compound	case	theory	remark	result
organosilicate glass (SiCOH) with one methyl group to three Si (modelled as Si30C10O55H30)	reaction Si-O + HBr → Si-Br + H-O of one molecule with one Si-O bond, at one 1.61 Å bond picked as typical, with the attacked Si bonded to 4 O, and the leaving O to 2 Si at an angle of 138° to the bond	PBE0-D3(BJ) on r2SCAN+rVV10 geometries	the same calculation in r2SCAN+rVV10 missed its lab check on reaction energies; the glass is a bond-switching model	energy of reaction from the separated gas molecule and glass, negative when energetically favored 1.24 eV
splitting of Ir(CH₂CHCH₂)(CH₂CHCH)* into co-products Ir(CH₂CHCH₂)* and CH₂CHCH* on the (100) face of iridium	-	r2SCAN+rVV10//rev-vdW-DF2	this method puts whole depositions too far uphill	energy of reaction with all species adsorbed separately -0.32 eV
reaction Al(C2H5)2(dmap)* → Al(C2H5)(dmap)* + C2H5* on Al/Cu-terminated η2-CuAl(001) (axes b < c < a)	dmap: 1-dimethylamino-2-propoxide	RPBE//rev-vdW-DF2	this method puts whole depositions too far uphill	energy of reaction with all species adsorbed separately -0.53 eV
Ge(111), with one H on each top Ge atom	etch step (*Ge)3GeCl + Cl(g) → (*Ge)2GeCl2 + *Ge• (Cl• breaking the Ge-Ge back bond), 1.25 nm² cell	r2SCAN+rVV10	not checked against measurements; its electronic state is in doubt; without the halogen atom's spin-orbit coupling	ΔE_rxn (separated reactants → product, most favourable site found) -1.23 eV
elementary step AlClI* + * → AlCl* + I* on Ni₂Al₃(101̄1) with Al termination	-	optB88-vdW//rev-vdW-DF2	this method puts whole depositions too far uphill	energy of reaction with all species adsorbed separately -0.51 eV
clean Si(001)-2×1, strained by +3.0% in its plane	reaction In (second layer) + Si (top layer) → In (top layer) + Si (second layer) (direct exchange between the top two layers; the two bonded atoms swap places directly, with no adatom or vacancy to help), 2.51 nm² cell	RPBE//r2SCAN+rVV10	not checked against measurements; a bare dimer is flat rather than buckled in some state; on this stretched face a flat dimer may be lower	reaction energy -0.67 eV
iodine-passivated Si(100)-2×1 surface with one iodine atom on each dimer atom	etch step (*Si)2(*SiI)SiI + H(g) → Si-H-Si, with the radical bridging the two atoms whose bond has parted (H• breaking the Si-Si back bond), 1.18 nm² slab model	rev-vdW-DF2//r2SCAN+rVV10	not checked against measurements; includes the strain of a crowded layer	reaction energy ΔEr (product relative to isolated reactants) -1.14 eV
dissociation of adsorbed Al(C₂H₅)Cl₂ into adsorbed AlCl₂ and C₂H₅ on the (101) surface of θ-CuAl₂, Al/Cu-terminated	-	r2SCAN+rVV10//rev-vdW-DF2	this method puts whole depositions too far uphill	energy of reaction with all species adsorbed separately 0.16 eV
chlorine-covered rutile TiO₂(110) with 2.6 on-top and 2.6 bridge-site Cl atoms per nm²	etch step *TiCl2 + *O + HF(g) + H2O(g) → *TiCl2-F + *O-H + H2O(g), where F is shared with Ti (HF splitting its H-F bond over TiCl2 and O, with H2O as the proton's relay), 1.15 nm² cell, site where one titanium atom initially has bonds of 1.83, 1.84, 1.96 and 2.01 Å to oxygen and 2.47 and 2.50 Å to chlorine	ωB97M-V//r2SCAN+rVV10	not checked against measurements; includes the strain of a crowded layer; other bonds change too; sensitive to the slab's thickness; the product isn't quite the equation's	energy change of reaction, separated reactants to products after desorption -0.57 eV; energy change from the separated reactants to the products as adsorbed, desorption not included -1.38 eV; reaction energy of the product desorption step 0.81 eV
hydroxylated α-cristobalite SiO₂(101) (single silanols, 4.9 OH/nm²)	reaction O-InEt2* + H2O → O-InEt(OH)* + C2H6 (co-reactant's ligand exchange; following O-H* + InEt3 → O-InEt2* + C2H6; the grafted In is bonded to one O and one OH of the surface), lateral cell size 1.63 nm²	HSE06-D3(BJ)//r2SCAN+rVV10	not checked against measurements	final-state energy with the by-product desorbed, referenced to the isolated reactants -0.36 eV; energy of reaction ΔEr at the most favourable site studied (reactants and products both separated) -0.86 eV; net energy change for adsorption plus surface reaction, starting from separated reactants and excluding product desorption -0.66 eV; energy cost of releasing the product molecule from the surface into the gas phase 0.30 eV
reaction Pt(MeCp)(CH3)3* + O* → Pt(CH3)3* + cyclo[C(CH3)(O)CHCHCHCH]* on Pt(111)	-	r2SCAN+rVV10//rev-vdW-DF2	this method puts whole depositions too far uphill	energy of reaction with all species adsorbed separately -2.23 eV
splitting of CH₂C(O)CHCCCH* into co-products CH₂C(O)CHCC* and CH* on the (100) face of rhodium	-	rev-vdW-DF2	not checked against measurements	energy of reaction with all species adsorbed separately -0.66 eV